First-principles data

formula	symmetry	case	functional	remark	result
monoclinic P21/c phase of ZrO₂ with 6.25 cat.% Al, a compensating O-vacancy site fraction of 1.56% and an uncompensated one of 1.56%	-	stress-free, Zr₃₀Al₂O₆₂ SQS supercell, one configuration	DFT-LDA	not checked against measurements	tr(ε^S)/3 (static, relative) 19.0; average high-frequency dielectric constant ε_∞ 5.50; smallest principal value of ε_r^S (static) 15.7; intermediate principal low-frequency dielectric constant at constant strain, ionic plus electronic 19.6; largest principal low-frequency dielectric constant, clamped (fixed strain) 21.7
Pca2₁ Hf₀.₅Zr₀.₅O₂ with 12.5% La on cation sites, compensated by vacancies on 3.12% of O sites	-	(001) epitaxial film, +2% biaxial strain, alloy modeled by one Hf₁₄Zr₁₄La₄O₆₂ SQS	r²SCAN+rVV10	not checked against measurements; the polar phase is strongly distorted	tr(ε^S)/3 (static, relative) 28.4; out-of-plane static dielectric constant at fixed strain 31.9; average high-frequency dielectric constant ε_∞ 4.78; clamped static relative permittivity along a (long axis) 23.6; static relative permittivity ε_r along the b axis at constant strain 29.7; ε_33^S (static, polar axis c) 31.9
Si dangling bond back-bonded to three C atoms near the interface of SiO₂ on the polar (0001) and (000-1) faces of 4H-SiC	-	0.8 Å into the 4H-SiC from interface 1, the Si face, (0001), of 4H-SiC against SiO2, total charge -1, reaction: Si-H → H in one of that atom's back bonds	r2SCAN meta-GGA	one path at one site in one model; the bonds that change differ from those named; the same calculation in HSE06 missed its lab check	reverse barrier 0.32 eV
[Pb(NH₃)₄(H₂O)]²⁺ in aqueous solution	-	roughly square pyramidal, singlet	B3LYP-D4/C-PCM with 12 explicit outer waters	-	mean length of the Pb–ammine bonds 2.572 Å; average lead–water bond length 2.878 Å; number of hydrogen bonds accepted from the solute by outer-shell water molecules 7; count of accepted hydrogen bonds from outer-sphere water 1
In₂O₃ in the amorphous phase	-	In atom (bonded to 6 O; 3.98 Å from the defect) at interstitial H (charge -1; as H on metal; nearest metals In at 1.9 Å, In at 2.0 Å, In at 2.8 Å, In at 2.8 Å and In at 3.1 Å)	r2SCAN meta-GGA	such values missed their lab check, which had only other elements; a learned potential made the glass; usually not the lowest form at this charge; includes a lasting rearrangement of the glass	¹¹⁵In quadrupole coupling C_Q (eQV_zz/h) 188 MHz; electric-field-gradient (EFG) asymmetry η 0.60
Si(110)/SiO₂ interface	-	Si dangling bond (backed by three Si, a centre of the Pb family) with added F near the interface, 0.8 Å from interface 2 on the Si side	r2SCAN meta-GGA	one site in one model; the site was built around H, so may be tight; a lower structure may be missing; not checked against measurements	binding energy (positive = bound) relative to interstitial F located 7.8 Å into the Si, with the Fermi level at the Si valence band maximum 2.45 eV; binding energy E_b vs. F_i located 7.8 Å into the Si (E_F at mid-gap of Si, positive = bound) 2.83 eV; energy cost of moving the bound F to an interstitial site 7.8 Å into the Si when the Fermi level lies at the Si conduction band minimum (CBM) 2.82 eV
corundum (Al₂O₃)	-	Si_Al, q = -1, w/o free-carrier scattering, directional avg.	PBEsol (partly with r²SCAN force constants) + T-matrix and Boltzmann transport	the same calculation in r2SCAN missed its lab check on dopants that give free carriers; the defect's scattering is probably a little low; rough, as a distortion around the defect is nearly unstable	critical defect density n_c for a 10% loss of lattice thermal conductivity (LTC) at 300 K 1.2e+19 cm^-3; critical defect density n_c for a 50% loss of lattice thermal conductivity (LTC) at 300 K 2.1e+20 cm^-3
cubic Rh	Fm3̄m, No. 225	shear plane (111), shear direction [112̄], remaining stresses zero	r2SCAN meta-GGA	-	strain normal to the shear plane at 1.4% shear strain 0.0 %; strain normal to the shear plane at 3.5% shear strain 0.1 %; strain normal to the shear plane at 7% shear strain 0.4 %; strain normal to the shear plane at 10.5% shear strain 0.8 %; strain normal to the shear plane at 12.2% shear strain 1.1 %; strain normal to the shear plane at 14% shear strain 1.5 %
organosilicate glass (SiCOH) in porous form (methyl:Si = 2:3, cell formula Si₂₇C₁₈O₄₅H₅₄)	-	reaction Si-CH3 + NH3 → Si-NH2 + CH4 of one molecule with one Si-CH3 bond, at one 1.84 Å bond picked for a low transition state and for a low product, with the attacked Si bonded to 3 O and 1 C, and the leaving C to 3 H and 1 Si at angles of 111°, 111° and 111° to the bond	transition-state theory on r²SCAN+rVV10	not checked against measurements; the glass is a bond-switching model; may be several orders of magnitude too high; no tunnelling or back reaction	log10(k/s⁻¹) at 25 °C, with the molecule already next to the bond -26.8; log₁₀ of the pseudo-first-order rate constant per bond in s⁻¹, in equilibrium with gas at 1 bar and 25 °C -27.1
amorphous In-Ga-Zn oxide (In:Ga:Zn = 1:3:2)	-	O atom (bonded to 2 Ga and 1 Zn at 1.84 to 1.96 Å), defect-free, quenched sample 1	r2SCAN meta-GGA	such values missed their lab check; a learned potential made the glass; the sign means little, as η is near 1	NQCC C_Q for ¹⁷O -2.49 MHz; electric-field-gradient (EFG) asymmetry η 0.90
bond breaking in a free VBr molecule to give neutral V and Br atoms	-	-	CCSD(T)//ωB97X-D3(BJ)	not checked against measurements; includes a large, rough spin-orbit shift; a ground state's spin is unsure	bond dissociation energy at 0 K 3.55 eV
rhombohedral Sb₂Te₃	-	Si_Te, Wyckoff 3a site with 6 Sb neighbours, mean distance 3.17 Å, under the most favourable growth conditions, Δμ_Si = -0.02 eV and Δμ_Te = -0.22 eV relative to the elemental phases	r²SCAN+rVV10 with HSE06 band edges + a hydrogenic model with r²SCAN's band mass	an unsure finite-size correction; not checked against measurements	ΔE_f(q = 0) with the Fermi energy at the VBM 1.55 eV; ΔE_f(q = -1) with the Fermi energy at the VBM 1.55 eV